Computed values

Compound  Space group  Case  Functional  Remark  Peak thermoelectric power factor per relaxation time at 300 K [×10¹⁰ W/(m K² s)]  Peak thermoelectric power factor per relaxation time at 600 K [×10¹⁰ W/(m K² s)]  Peak thermoelectric power factor per relaxation time at 900 K [×10¹⁰ W/(m K² s)]
ilmenite-type TiSnO3  -  conduction-band electrons  r2SCAN+SOC  The undoped crystal's own electrons and holes change the coefficient by 10 μV/K or more up to 10¹⁸ per cm³ at 900 K, and the second set's often at heavier doping and lower temperature too. Those values hang on the gap, and on giving electrons and holes the same relaxation time. r2SCAN usually makes a gap too narrow. HSE06 gives these bands a gap of 1.88 eV  32  40  44
CrO2F2  P21/c  electrons  r2SCAN+SOC  The electrons are so heavy that they may hop rather than move in bands, which the calculation assumes  9.6  9.3  8.2
NbOI2 (niobium oxide diiodide)  C2, #5  free holes  r2SCAN+SOC  The undoped crystal's own electrons and holes change the coefficient by 10 μV/K or more up to 10¹⁹ per cm³ at 900 K, and the second set's often at heavier doping and lower temperature too. Those values, of which some even have their sign reversed, hang on the gap, and on giving electrons and holes the same relaxation time. r2SCAN usually makes a gap too narrow. HSE06 gives these bands a gap of 1.61 eV  14  21  23
SrGa2Se2S2  Cccm, #66  free holes  r2SCAN+SOC  -  10  22  33